DFT results

Compound	Space group	Method	Result
Mg4TeSe3	R3m	r²SCAN with the gap of HSE06, with independent particles	thin-film extinction coefficient (k) at λ = 193 nm 1.82; film refractive index at 193 nm 2.10
(041) orthorhombic CuDy3O surface	Cmcm, #63	r²SCAN	surface energy 1.19 J/m²